According to r²SCAN, ZnGa2GeN4 (I-42m) has a second-order elastic constant C11 of 278 GPa, a second-order elastic constant C12 of 146 GPa, a second-order elastic constant C13 of 152 GPa, a second-order elastic constant C33 of 275 GPa, a second-order elastic constant C44 of 156 GPa and a second-order elastic constant C66 of 151 GPa. According to r2SCAN+rVV10, Y5SbSe4 (Immm) has an electric field gradient V_zz at Sb of -2.34 ×10²¹ V/m², a Sb quadrupolar asymmetry parameter η_Q of 0.91, an absolute value of the nuclear quadrupole coupling constant of antimony of 30.8 MHz and a highest ν_NQR(Sb) of 8.26 MHz. According to r²SCAN, Ba2RhO4 (I4_1/acd, no. 142) has a mean-field estimate of the ordering temperature of 266 K, a θ_CW of 266 K and a magnon energy bandwidth of 512 meV. According to r²SCAN, VCrFe14 (Cmmm, no. 65) has a magnetic moment at the V site of -1.70 μ_B and a magnetic moment at the Cr site of -2.53 μ_B. According to r²SCAN, SrCa3Zn8 (R3m) has a spectral position of the reflectivity minimum of 540 nm and a reflectance at the dip of 69 %. At the r2SCAN+U shifted to the HSE06 gap level, ZnMo8O10 (I41) shows a computed excess of the optical onset over the energy gap of 0.17 eV, an optical absorption edge at 10 μm⁻¹ (direct transitions only) of 1.63 eV, an α at 589 nm (direct transitions only) of 21 per μm and an ideal solar conversion efficiency of a 0.5 micron thick PV cell without phonon-assisted absorption of 19.3 %. According to r2SCAN+rVV10, KAgCl4 (C2/c, no. 15) has an energy offset between the first and second valence bands of 0.00 eV. According to r2SCAN+U, NiTi2O5 (C2/c, no. 15) has a second-order elastic constant C11 of 315 GPa, a second-order elastic constant C12 of 145 GPa, a second-order elastic constant C13 of 149 GPa, a second-order elastic constant C22 of 306 GPa, a second-order elastic constant C23 of 103 GPa and a second-order elastic constant C33 of 324 GPa. According to r²SCAN, BaPdAu2In4 (R-3m, no. 166) has a D(E_F) with spin-orbit interaction of 0.46 per eV per atom. According to r2SCAN+U, BaCrP2O7 (P-1, no. 2) has a second-order elastic constant C11 of 205 GPa, a second-order elastic constant C12 of 37.4 GPa, a second-order elastic constant C13 of 53.3 GPa, a second-order elastic constant C22 of 72.3 GPa, a second-order elastic constant C23 of 27.4 GPa and a second-order elastic constant C33 of 142 GPa. At the r2SCAN+rVV10 level, NH4SbF6 (C2/c) shows a shortest N–H distance of 1.02 Å and a shortest Sb–F distance of 1.89 Å. At the r²SCAN level, SrFe2Sn2 (Pmmn) shows a log-log slope of magnetic moment versus volume of 0.41 and a bulk modulus under hydrostatic loading of 58.0 GPa. At the r²SCAN level, Sr3Rh2O6 (R-3c, no. 167) shows a computed energy band gap of 1.13 eV. At the r²SCAN level, Fe3SnGe2 (P6/mmm, no. 191) shows an Im ε_inter at ħω = 3 eV of 14 and an Im ε_inter at ħω = 5 eV of 12. At the r²SCAN level, Y3TiPt12 (P4/mmm, no. 123) shows an unscreened intraband plasma energy of 3.74 eV, a lowest unscreened intraband plasma energy over electric-field directions of 3.33 eV, a position of the lowest plasmon resonance of 12.69 eV, an absorptance averaged over the solar spectrum in the opaque limit of 43 %, a luminous transmittance T_lum for a 10 nm thin film of 13 % and a hyperbolic bandwidth of 0.00 eV. At the r²SCAN level, Cu2C2N3H2Cl2 (Imma, no. 74) shows a number of 1s electrons per hydrogen atom in filled states of 0.7, an occupied H 1s band center relative to the Fermi level of -8.15 eV, a number of 3p electrons per chlorine atom in filled states of 5.6 and an occupied Cl 3p band center relative to the Fermi level of -3.66 eV.